First-principles data

Crystal, Symmetry, System, Method, Remark, Result
h-boron nitride, "P6_3/mmc, hexagonal", "Be(B)–V(N), at the experimental lattice constants, +1 charge state, spin-1/2, near-Cs symmetry", DD-PBE0 on HSE06 geometries, this charge is never the stable one, total spin population on the B atoms 0.80 electrons; total spin population on the Be atoms 0.06 electrons; total spin population on the N atoms 0.14 electrons
uncoated RuAl(110) substrate, -, "ordered monolayer of the alcohol C12H26O (R-OH → RO* + ½ H2, R = dodecyl), 3.99 × 10¹⁴ molecules/cm², 1 per cell", rev-vdW-DF2, not checked against measurements; r2SCAN+rVV10's magnetism here may be an artefact, "SAM formation energy per molecule vs the unfunctionalized surface and gas-phase precursor (negative if exothermic) -2.03 eV; areal reaction energy ΔE/A (uncoated surface and gas as reference, ΔE < 0 favorable) -8.1 eV/nm²; work function Φ of the uncoated substrate 4.95 eV"
amorphous InGaO_x (In/Ga = 1/2), -, "O atom (bonded to 3 Ga; 3.33 Å from the defect) at an O vacancy (charge +2; the missing O was bonded to 1 In and 2 Ga; nearest metals Ga at 2.0 Å, Ga at 2.1 Å, In at 2.2 Å, Ga at 3.3 Å and Ga at 3.5 Å)", LAK on r2SCAN geometries, such values missed their lab check; a learned potential made the glass, ¹⁷O quadrupole coupling constant (C_Q) 5.68 MHz
4H-carborundum, -, "defect pair of a vanadium atom occupying a Si lattice site and a vacancy on the Si sublattice, at the h site of Si and the k site of Si, spin moment 1 μB in charge state 0 and 2 μB in charge state -1", DFT-r2SCAN, the same atoms are lower as another defect; the spin is unsure; may be a broken-symmetry spin state, ΔQ (0/-1) 0.65 amu^½ Å; maximum displacement of any atom between the q = 0 and q = -1 geometries 0.06 Å